Calculated properties

We ran PBEsol on HSE06 geometries on substitutional O on the N site neighboring a missing Al atom ($\mathrm{O_{N}}$–$\mathrm{V_{Al}}$) in wurtzite aluminum nitride (charge 0, spin 1, about Cs symmetry, nucleus: Al with 4 N at 1.83 to 1.92 Å, 4.54 Å from the atom with the most spin) and found that its quadrupole coupling constant C$_{Q}$(²⁷Al) is -5.46 MHz and its Voronoi atomic spin population ρ is 0.005 electrons.
We ran PBEsol on HSE06 geometries on Hf on Al's site in alpha-Al2O3 in R-3c (charge 0, spin 1/2, about C3 symmetry, nucleus: Al with 6 O at 1.82 to 1.99 Å, 2.91 Å from the atom with the most spin, mean of 3 alike) (remark: the sign means little, as η is near 1) and found that its quadrupole coupling constant C$_{Q}$(²⁷Al) is -2.43 MHz.